Calculated properties

C (space group Fd-3m, No. 227), Li_C, charge -2, spin 1/2, about C3v symmetry, nucleus: Li with 7 C at 1.70 to 2.40 Å, part of the defect, 1.86 Å from the atom with the most spin by HSE06 -> a_iso(⁷Li) 11.9 MHz, anisotropic ⁷Li hyperfine constant b (A∥ = a + 2b) 6.26 MHz, e²qQ/h for ⁷Li -0.63 MHz, EFG asymmetry parameter η 0.00, atomic spin population (Voronoi partitioning) 0.083 electrons, net s-electron spin within the atom's projector augmented-wave sphere 0.002 electrons
amorphous In-Ga oxide (In:Ga = 1:5), O atom (bonded to 3 Ga; 2.76 Å from the defect) at an O vacancy with two H 4.2 and 7.2 Å away (charge +2; as one H on metal and a hydroxyl; the missing O was bonded to 3 Ga; the metals nearest to the vacant site are Ga at 1.9 Å, Ga at 2.2 Å, Ga at 2.3 Å, Ga at 3.0 Å and Ga at 3.0 Å) by r²SCAN (remark: such values missed their lab check; a learned potential made the glass) -> ¹⁷O quadrupolar coupling constant C_Q 5.78 MHz, EFG asymmetry parameter η 0.40